{"compound": "the reaction Ir(CH2CHCH2)3* → Ir(CH2CHCH2)2(CH2CHCH)* + H* on Ir(111)", "method": "rev-vdW-DF2", "remark": "this method missed its lab check", "forward activation barrier from the adsorbed reactant [eV]": 0.21, "apparent activation barrier, referenced to the gas-phase reactant [eV]": -1.14}
{"compound": "reaction Ru(dmpd)2* → Ru(CH3C(CH)CHC(CH2)CH3)(dmpd)* + H* on Ru(0001) precovered with 5.0 O per nm²", "system": "1.59 nm² cell, dmpd: 2,4-dimethylpentadienyl", "method": "rev-vdW-DF2", "remark": "this method missed its lab check on clean surfaces' barriers", "forward activation barrier from the adsorbed reactant [eV]": 0.28, "TS energy shift, covered minus clean surface, gas-referenced [eV]": 0.23}
{"compound": "the reaction AlH2(Cp)* → AlH2* + (Cp)* on Al/Cu-terminated η2-CuAl(001) (axes b < c < a)", "method": "RPBE//rev-vdW-DF2", "remark": "the saddle has no imaginary mode on a rigid slab", "forward activation barrier from the adsorbed reactant [eV]": 0.64, "apparent activation barrier, referenced to the gas-phase reactant [eV]": -0.66}
{"compound": "step CH3NH2* → CH3* + NH2* on the θ phase of CuAl2, (101) facet, Al/Cu-terminated", "method": "r²SCAN+rVV10//rev-vdW-DF2", "remark": "the same calculation in rev-vdW-DF2 missed its lab check", "forward activation barrier from the adsorbed reactant [eV]": 1.78, "apparent activation barrier, referenced to the gas-phase reactant [eV]": 0.55}
{"compound": "dissociation of adsorbed CHCHNH2 into adsorbed CHCHNH and H on the Co/Si-terminated CoSi2(110) surface", "method": "r²SCAN+rVV10//rev-vdW-DF2", "remark": "the same calculation in rev-vdW-DF2 missed its lab check", "forward activation barrier from the adsorbed reactant [eV]": 1.09}
{"compound": "the reaction NH3* → NH2* + H* on Mo(321) precovered with 7.2 Cl per nm²", "system": "1.11 nm² cell", "method": "r²SCAN+rVV10//rev-vdW-DF2", "remark": "the same calculation in rev-vdW-DF2 missed its lab check on clean surfaces' barriers", "forward activation barrier from the adsorbed reactant [eV]": 1.03, "transition-state energy relative to the separately adsorbed products [eV]": 1.86, "TS energy shift, covered minus clean surface, gas-referenced [eV]": 0.40}
{"compound": "reaction Rh(acac)(cod)* → Rh(cyclo[CH2CH2CHCHCH2CHCHCH])(acac)* + H* on Rh(211) precovered with 11.2 H per nm²", "system": "1.78 nm² cell, acac: acetylacetonate, cod: 1,5-cyclooctadiene", "method": "rev-vdW-DF2", "remark": "this method missed its lab check on clean surfaces' barriers", "forward activation barrier from the adsorbed reactant [eV]": 1.00}
{"compound": "reaction Ru(acac)3* → Ru(CH3C(O)CC(CH3)O)(acac)2* + H* on Al-terminated RuAl(100) precovered with 2.5 CH3 per nm²", "system": "1.61 nm² cell, acac: acetylacetonate", "method": "r²SCAN+rVV10//rev-vdW-DF2", "remark": "the same calculation in rev-vdW-DF2 missed its lab check on clean surfaces' barriers", "forward activation barrier from the adsorbed reactant [eV]": 2.21, "TS energy shift, covered minus clean surface, gas-referenced [eV]": -0.30}
{"compound": "loss of one O atom from adsorbed CH3O to the surface, forming CH3* and O*, on Si-terminated Mo5Si3(110)", "method": "RPBE//rev-vdW-DF2", "forward activation barrier from the adsorbed reactant [eV]": 1.29}
{"compound": "the reaction AlClF2* → AlClF* + F* on Al-terminated NiAl(100)", "method": "RPBE//rev-vdW-DF2", "forward activation barrier from the adsorbed reactant [eV]": 0.34, "apparent activation barrier, referenced to the gas-phase reactant [eV]": -1.70}
{"compound": "reaction NiCp(NO)* → Ni(cyclo[CCHCHCHCH])(NO)* + H* on Al-terminated Ni2Al3(10-11)", "method": "r²SCAN+rVV10//rev-vdW-DF2", "remark": "the same calculation in rev-vdW-DF2 missed its lab check; it probably has a faster way to split; only an estimate, as no saddle converged; further bonds break past the saddle", "forward activation barrier from the adsorbed reactant [eV]": 0.49, "apparent activation barrier, referenced to the gas-phase reactant [eV]": -3.12}
{"compound": "the reaction NbF5* → NbF4* + F* on Si-terminated NbSi2(10-12) precovered with 3.3 N(CH3)2 per nm²", "system": "1.53 nm² cell", "method": "r²SCAN+rVV10//rev-vdW-DF2", "remark": "the same calculation in rev-vdW-DF2 missed its lab check on clean surfaces' barriers; the surface itself rearranges; an adsorbed state may be short-lived; the search may have missed a lower arrangement of the layer; the top lies below the separated reactants or products", "forward activation barrier from the adsorbed reactant [eV]": -0.02}
{"compound": "dissociation of adsorbed CH3OH into adsorbed CH3O and H on the Hf/N-terminated HfN(100) surface", "method": "optB88-vdW//rev-vdW-DF2", "remark": "the same calculation in rev-vdW-DF2 missed its lab check", "forward activation barrier from the adsorbed reactant [eV]": 0.38, "apparent activation barrier, referenced to the gas-phase reactant [eV]": -0.59}
{"compound": "reaction Al(MeCp)Cl2* → AlCl2* + (MeCp)* on Al-terminated D023-ZrAl3(110)", "method": "r²SCAN+rVV10//rev-vdW-DF2", "remark": "the same calculation in rev-vdW-DF2 missed its lab check", "forward activation barrier from the adsorbed reactant [eV]": 0.46, "apparent activation barrier, referenced to the gas-phase reactant [eV]": -1.90}
{"compound": "the reaction HBr* → Br* + H* on Al/Sc-terminated Al3Sc(111) precovered with 8.6 Br per nm²", "system": "1.16 nm² cell", "method": "rev-vdW-DF2", "remark": "this method missed its lab check on clean surfaces' barriers; the barrier may be too low, as DFT didn't follow the whole path", "forward activation barrier from the adsorbed reactant [eV]": 0.69, "transition-state energy relative to the separately adsorbed products [eV]": 1.25, "apparent activation barrier, referenced to the gas-phase reactant [eV]": 0.48}
{"compound": "MoP(PF3)* → Mo(PF3)* + P* on the Mo/N-terminated β-Mo2N(001) surface", "method": "RPBE//rev-vdW-DF2", "remark": "the saddle has no imaginary mode on a rigid slab; the barrier may be too low, as DFT didn't follow the whole path", "forward activation barrier from the adsorbed reactant [eV]": 0.68}
{"compound": "reaction Si3H8* → SiH3SiH2* + SiH3* on Co/Si-terminated CoSi(100) precovered with 1.9 (EtCp) per nm²", "system": "1.56 nm² surface supercell", "method": "optB88-vdW//rev-vdW-DF2", "remark": "the same calculation in rev-vdW-DF2 missed its lab check on clean surfaces' barriers; it may split as it lands", "forward activation barrier from the adsorbed reactant [eV]": 0.39}